RbAcSe<sub>2</sub>O<sub>6</sub> [Cc, no. 9] / r2SCAN meta-GGA / Rb 4p electron count per atom (filled states) 6.0 / DOS-weighted average of E − E<sub>VBM</sub> over occupied Rb 4p states -8.69 eV / Ac 6d electron count per atom (filled states) 1.0 / DOS-weighted average of E − E<sub>VBM</sub> over occupied Ac 6d states -3.00 eV / Ac 5f electron count per atom (filled states) 0.4 / DOS-weighted average of E − E<sub>VBM</sub> over occupied Ac 5f states -2.46 eV
Sn<sub>4</sub>SrTe<sub>6</sub> [P1, no. 1] / r²SCAN+rVV10 / m<sub>e</sub>* at 14° from the ab-plane normal 0.14 m₀ / effective mass of electrons at an angle of 24° to the crystallographic b axis 1.6 m₀ / conduction-band effective mass at 21° from [1−10] 3.0 m₀
AlZnLa<sub>2</sub> [P4/mmm, no. 123] / r2SCAN meta-GGA / mean Bader effective charge Q<sub>B</sub> of La 1.11 e / mean Bader effective charge Q<sub>B</sub> of Zn -1.05 e / mean Bader effective charge Q<sub>B</sub> of Al -1.17 e
Pt<sub>4</sub>HfYSi<sub>2</sub> [Amm2, no. 38] / r2SCAN meta-GGA / plasma frequency 3.19 eV / √⟨v_F²⟩ 4.87 ×10⁵ m/s / product of resistivity and mean free path 25.4 ×10⁻¹⁶ Ω m² / minimum plasma energy ħω_p 1.99 eV / highest plasma frequency ω<sub>p</sub> in any direction 3.96 eV / ρλ product along the best axis 18.7 ×10⁻¹⁶ Ω m²
ZnPtSc<sub>2</sub> [P4/mmm, no. 123] / r2SCAN meta-GGA / reflectance (λ = 450 nm) 35 % / reflectance (λ = 550 nm) 44 % / reflectance (λ = 633 nm) 54 % / reflectance (λ = 650 nm) 56 %
Ti<sub>5</sub>S<sub>8</sub> [Pm, no. 6] / r²SCAN+rVV10 / formation energy -1.59 eV/atom
Al<sub>4</sub>CuRh<sub>3</sub>La<sub>2</sub> [P-4m2, no. 115] / r2SCAN meta-GGA / Cu 3d electron count per atom (filled states) 9.7 / occupied Cu 3d band center relative to the Fermi level -3.54 eV / Al 3p electron count per atom (filled states) 2.0 / occupied Al 3p band center relative to the Fermi level -2.90 eV
Sc7Rh2Bi2 [Imm2] / r2SCAN meta-GGA / average QTAIM atomic volume of Sc 13.9 Å3 / average QTAIM atomic volume of Rh 37.3 Å3 / average QTAIM atomic volume of Bi 39.8 Å3
Sn<sub>3</sub>AlAu<sub>4</sub>Ba<sub>2</sub> [P-4m2, no. 115] / r2SCAN meta-GGA / calculated band gap in the presence of spin-orbit coupling 0.00 eV
CsAgHfBr6 [P-31c] / r²SCAN+rVV10 / E_above_hull 74 meV per atom / atomisation energy per atom 3.59 eV/atom / crystallographic density D<sub>x</sub> 4.31 g cm⁻³ / SOC-corrected formation energy -1.417 eV/atom
CdPbCa<sub>2</sub>Cl<sub>8</sub> [P2/m, no. 10] / r²SCAN+rVV10 / E_above_hull 36 meV per atom / atomisation energy per atom 3.70 eV/atom / crystallographic density D<sub>x</sub> 3.43 g cm⁻³ / SOC-corrected formation energy -2.064 eV/atom
Bi<sub>2</sub>Ba<sub>6</sub>PSe [P2<sub>1</sub>/c, no. 14] / r²SCAN+rVV10 / EFG tensor eigenvalue V<sub>zz</sub> for Bi -13.0 ×10²¹ V/m² / Bi-site field-gradient asymmetry parameter 0.62 / Bi quadrupolar coupling magnitude 132 MHz / highest pure quadrupole resonance frequency of bismuth 21.3 MHz / EFG tensor eigenvalue V<sub>zz</sub> for P -1.36 ×10²¹ V/m² / P-site field-gradient asymmetry parameter 0.95
U<sub>3</sub>NiCs<sub>2</sub>O<sub>12</sub> [R-3m, no. 166] / HSE06 hybrid DFT / calculated minimum vertical gap between the valence and conduction bands 2.38 eV / calculated band gap in the presence of spin-orbit coupling 2.04 eV / calculated SOC-corrected minimum direct gap 2.19 eV
Ag3SbS3 [P21/c] / r²SCAN shifted to the HSE06 gap / calculated optical absorption onset relative to E<sub>g</sub> 0.18 eV / direct absorption edge (α = 10 μm⁻¹) 2.70 eV / direct optical absorption coefficient α at λ = 589 nm 0.00 per μm / ideal solar cell efficiency η (thickness L = 0.5 μm, direct absorption) 12.5 %
SrPt2Ga [R-3m] / r2SCAN meta-GGA / Pt 5d electron count per atom (filled states) 9.1 / occupied Pt 5d band center relative to the Fermi level -3.45 eV / Ga 4s electron count per atom (filled states) 1.3 / occupied Ga 4s band center relative to the Fermi level -7.04 eV / Ga 4p electron count per atom (filled states) 2.4 / occupied Ga 4p band center relative to the Fermi level -3.70 eV
PtIrSi [F-43m, no. 216] / r2SCAN meta-GGA / V/N 14.9 Å3/atom